DFT results

HSE06-D3(BJ)//r2SCAN+rVV10 run on amorphous HfO2 with an OH density of 6.7 per nm², holding the product of O-H* + MoOF4 → O-MoOF3* + HF, reaction MoOF3* + H2 → MoHF3(OH)*, in-plane cell area 1.19 nm² (remark: not checked against measurements; one patch of a glass that a learned potential made; the precursor's own reaction is doubtful) finished: activation barrier (from the adsorbed state) = 1.99 eV, transition-state energy (relative to the separated reactants) = 1.88 eV, reaction energy (from the separated reactants to the adsorbed products) = 0.55 eV
transition-state theory on optB88-vdW//r2SCAN+rVV10 run on bare Ru(0001), reaction [C6H15O3Si]* + Ru(PhEt)(Et-chd) → [C6H15O3Si]Ru(PhEt)* + Et-chd (Ru(PhEt)(Et-chd) = (1-ethyl-1,4-cyclohexadiene)(ethylbenzene)ruthenium) at a full inhibitor layer of trimethoxy(propyl)silane (bound by Si(nPr)(OMe)3 → SiC6H15O3* + ½ H2; 1.9 per nm²), 1.57 nm² cell, gas at 10 Pa (remark: not checked against measurements; a spectator ligand has slipped on or left its metal; from a constrained structure, not a true saddle; the products lie above the transition state; with estimated vibrations) finished: log10 of the net rate per site in s⁻¹, ignoring competing reactions (150 °C) = -19.1, log10 of the net rate per site in s⁻¹, ignoring competing reactions (250 °C) = -14.7, log10 of the net rate per site in s⁻¹, ignoring competing reactions (350 °C) = -11.7
transition-state theory on r2SCAN+rVV10 run on bare (100) face of TiN, reaction [C2H5S]* + Mo(CO)6 → [C2H5S]Mo(CO)5* + CO at a full inhibitor layer of ethanethiol (bound by EtSH → C2H5S* + ½ H2; 5.0 per nm²), 10 Pa gas pressure, 1.78 nm² cell (remark: not checked against measurements; an unconfirmed saddle; its electronic state is in doubt; other bonds change too; with estimated vibrations) finished: log10 of the net rate per site in s⁻¹, ignoring competing reactions (150 °C) = -15.1, log10 of the net rate per site in s⁻¹, ignoring competing reactions (250 °C) = -12.6, log10 of the net rate per site in s⁻¹, ignoring competing reactions (350 °C) = -10.8
transition-state theory on optB88-vdW//r2SCAN+rVV10 run on bare W(110), reaction HfCl4 → HfCl3* + Cl* at a full inhibitor layer of octylphosphonic acid (bound by OctPO3H2 → PC8H18O3* + ½ H2; 5.4 per nm²), 1.48 nm² cell, gas at 10 Pa (remark: not checked against measurements; a higher saddle may lie on the way; from a constrained structure, not a true saddle; includes a rearrangement of the surface; the inhibitors move aside, over an unknown barrier; with estimated vibrations) finished: Arrhenius activation energy of the reaction from the adsorbed state (250 °C) = 2.57 eV, log10 of the rate constant of the reaction from the adsorbed state in s⁻¹ (250 °C) = -13.5, log10 of the reaction probability per collision (250 °C) = -24.8
optB88-vdW//r2SCAN+rVV10 run on hydroxylated α-cristobalite SiO2(101) (4.9 single silanols/nm²), reaction O-H* + Ru(tmm)(CO)3 → O-Ru(CO)3(tmm·H)* (Ru(tmm)(CO)3 = tricarbonyl(trimethylenemethane)ruthenium), in-plane cell area 1.63 nm² (remark: r2SCAN+rVV10 missed its lab check on barriers; the saddle may be that of another motion) finished: activation barrier (from the adsorbed state) = 1.07 eV, transition-state energy (relative to the separated reactants) = 0.36 eV